formula; space group; functional; result
C₁₂H₁₈ClIrO; P1̄; r²SCAN+rVV10 shifted to the HSE06 gap; "refractive index at 589 nm (at 24° from c) 1.71; refractive index at 589 nm (at 10° from b) 1.80; refractive index at 589 nm (at 30° from a) 1.90"
CsCaCuH₄; P2₁/m; r2SCAN; "hole mass (normal to the ab plane) 1.1 m_e; hole mass (along a) 3.4 m_e; hole mass (along b) 4.4 m_e"
Cs₃MnF₇; P4/mbm; r²SCAN+U; "electrons per atom (filled shells, Cs 5p) 6.0; band centre from the valence band top (filled shells, Cs 5p) -5.58 eV; electrons per atom (filled shells, Mn 3d) 4.6; band centre from the valence band top (filled shells, Mn 3d) -4.55 eV; electrons per atom (filled shells, F 2p) 5.7; band centre from the valence band top (filled shells, F 2p) -2.76 eV"
Rh₅AgZn₆; Immm; r2SCAN; "field gradient Vzz (Ag) -2.10 ×10²¹ V/m²; field gradient's asymmetry (Ag) 0.49"
CaY2Te4; Imma; r²SCAN+rVV10; "electrons per atom (filled shells, Y 4d) 1.8; electrons per atom (filled shells, Te 5s) 1.8; band centre from the valence band top (filled shells, Te 5s) -10.48 eV; electrons per atom (filled shells, Te 5p) 4.8; band centre from the valence band top (filled shells, Te 5p) -2.05 eV"
Hf2N; R-3m; r2SCAN; "unscreened plasma energy of free electrons 3.76 eV; least unscreened plasma energy over polarisations 3.08 eV; lowest plasmon 8.61 eV; plasmonic quality −ε1/ε2 at 633 nm 0.03; sunlight absorbed by an opaque piece 47 %; daylight through a 10 nm film 29 %"
NdPd2Si; Pnma; r2SCAN; "width of hyperbolic range 0.00 eV; mean interband ε2 from 800 to 2500 nm 32"
Sr₂CaGe₂; P4/mbm; r2SCAN; "field gradient Vzz (Sr) 3.43 ×10²¹ V/m²; field gradient's asymmetry (Sr) 0.53; quadrupole coupling size (Sr) 25.3 MHz; highest NQR line (Sr) 4.12 MHz; field gradient Vzz (Ca) 3.10 ×10²¹ V/m²; field gradient's asymmetry (Ca) 0.00"
Y₆Sn₂AsTe₃; C2/m; r²SCAN+rVV10; states at the Fermi level per eV per atom of its element (Te 5p) 0.054
Sr₂Au₅Sb₃; Ibam; r²SCAN+rVV10; states at Fermi level with spin-orbit coupling 0.32 per eV per atom
Ca₂LaCu₂Ge₂; R3̄m; r²SCAN+rVV10; "permittivity at 633 nm (ε1) 0.48; permittivity at 633 nm (ε2) 10"
Na₄DyEr₃Se₈; R3̄m; r²SCAN+rVV10; "nearest neighbours (Er–Se) 2.83 Å; nearest neighbours (Dy–Se) 2.85 Å; nearest neighbours (Na–Se) 2.98 Å"